| formula | space group | system | theory | remark | result |
|---|---|---|---|---|---|
| Sr3AlO4H | I4/mcm, #140 | neutral aluminum-site vacancy (V_Al), 36-atom cell, from the pure elements | r2SCAN+D4 | - | ΔE_f 12.08 eV |
| ScPd5Te | P4/mmm, #123 | - | HISS | - | mean density of states in a window of roughly ±0.4 eV centred on E_F 0.246 states/eV per atom |
| Pt3TeS2Se3 | Cm, #8 | 2D form, 3 layers | r2SCAN+D3(BJ) | - | cleaving energy 0.47 J/m2 |
| Mo4ReS9Te | Cm | sheet, 1 layer | LDA | doubtful: it includes the strain energy of another functional's geometry | enthalpy of formation -0.88 eV atom⁻¹ |
| NbWS2Te2 | Cm, #8 | 2D form, 1 layer | r2SCAN+D3(BJ)-ATM | - | theoretical energy gap 0.00 eV |
| ScPdIn2 | C2/m, #12 | (110) surface, 11.2 Å film | AM05 | doubtful: it includes the strain energy of another functional's geometry | surface formation energy 1.15 J/m2 |
| LaPS | Pnma, #62 | germanium substituting for phosphorus (Ge_P), 1 in 8 | GAM | doubtful: it includes the strain energy of another functional's geometry | substitutional energy 0.90 eV |
| CaRu2O6 | P-31m, #162 | neutral oxygen-site vacancy (V_O), 27-atom cell, from the pure elements | HSE06 | doubtful: the cells may be in different spin or electronic states, so their differences needn't come from the stated change | ΔE_f -2.56 eV |
| Mg2Y3ScPd6 | I4mm, #107 | - | PBEsol | - | mean density of states in a window of roughly ±0.4 eV centred on E_F 0.500 states/eV per atom; G_Hill 34.79 GPa; polycrystalline Young's modulus (Hill) 93.81 GPa; maximum zone-centre vibrational frequency of the computational cell 275.5 1/cm; excess enthalpy over a mechanical mixture of P4/mmm MgSc2Pd3 and P4/mmm MgY2Pd3 10.12 meV atom⁻¹; polycrystalline Poisson's ratio ν (Hill average) 0.348 |
| Ba4Sn2Bi5 | P2/m, #10 | - | r2SCAN+rVV10+SOC | doubtful: it includes the strain energy of another functional's geometry | enthalpy of formation -0.82 eV atom⁻¹ |
| Na2LiIrCl6 | R3, #146 | neutral iridium-site vacancy (V_Ir), 40-atom cell | HSE06 | - | theoretical maximum bandgap in the neighbourhood of the Fermi energy 2.224 eV; total magnetic moment per cell 3 Bohr magnetons; largest on-site spin moment 0.517 Bohr magnetons |
| Pt3Te2 | R32 | (10-11) surface, 14.1 Å film | r2SCAN+SOC | - | mean density of states in a window of roughly ±0.2 eV centred on E_F 0.400 states/eV per atom |